{"formula": "As1 Ba1 H1 Mg1", "sg": "P4/nmm", "xc": "DD-RSH-CAM", "computed VBM–CBM gap [eV]": 2.07}